Simulation summary

Mg3SeTe2 in Cc by BLYP (remark: doubtful: it includes the strain energy of another functional's geometry) -> E_form -1.2 eV/atom
chromium nitride (CrN) in #87 by SOGGA (remark: doubtful: it includes the strain energy of another functional's geometry) -> E_form -0.6 eV/atom; vs measured: CrN (Fm-3m): formation enthalpy = -123.1 kJ/mol (298 K)
Hf3RhCo2Al3 in P-62m by HSE (remark: doubtful: it includes the strain energy of another functional's geometry) -> E_form -0.6 eV/atom
As2 Ba1 Ir1 Ni1 in #119 by HSE (remark: doubtful: it includes the strain energy of another functional's geometry) -> E_form -0.7 eV/atom
Be1 Cd1 Se2 in #122 by SCAN (remark: doubtful: it includes the strain energy of another functional's geometry) -> E_form -0.8 eV/atom
titanium arsenide (TiAs) in #198 by MACE-MPA-0 (machine-learned potential) -> E_form -0.8 eV/atom; vs measured: TiAs (P63/mmc): formation enthalpy = -149.7 kJ/mol
Cr16 Mo3 Nb4 V1 in #215 by MS-PBEl (remark: doubtful: it includes the strain energy of another functional's geometry) -> E_form 0.2 eV/atom
Cd4 La1 Zn1 in #51 by GGA-PBEsol -> E_form -0.2 eV/atom